Simulation summary

We ran PBEsol, harmonic on GaPtTm (space group Pnma, #62) and found that its mean force constant of Pt (PBEsol) is 124 N/m.